{"formula": "AlLaO₅Ti", "sg": "C2/c, #15", "case": "(001) in-plane biaxial strain of +3%, no out-of-plane cell relaxation", "xc": "DFT-PBEsol", "remark": "doubtful", "electron effective mass [electron masses]": 6.15}